Simulation summary

ordered Mg₀.₅Cd₀.₅Se [P4̄m2]
functional: HSE
calculated lowest direct bandgap: 2.49 eV